First-principles data

PBEsol predicts that ordered RbAl$_{0.25}$Ga$_{0.75}$Si$_{0.5}$Ge$_{0.5}$ in Imm2, No. 44 has a Debye temperature Θ$_{D}$ from the average sound velocity of 263.9 K.
HSE06 gives NbZn2 in P6/mmm a Debye temperature Θ$_{D}$ from the average sound velocity of 471.0 K.
PBEsol gives KNaCdO2 in C2/m a Debye temperature Θ$_{D}$ from the average sound velocity of 293.0 K.
PBEsol predicts that BaPbTe$_{2}$ in R-3m, No. 166 has a Debye temperature Θ$_{D}$ from the average sound velocity of 170.8 K.
PBEsol gives WNbAs2P2 in Cm a Debye temperature Θ$_{D}$ from the average sound velocity of 458.4 K.
MACE-MPA-0 (machine-learned potential) gives Pb$_{3}$SrO$_{4}$ in Cmmm, No. 65 a Debye temperature Θ$_{D}$ from the average sound velocity of 260.7 K.
PBEsol predicts that Be$_{2}$Zn$_{3}$S$_{5}$ in R3m, No. 160 has a Debye temperature Θ$_{D}$ from the average sound velocity of 435.7 K.
PBEsol gives ZnAl3 in P-6m2 a Debye temperature Θ$_{D}$ from the average sound velocity of 308.0 K.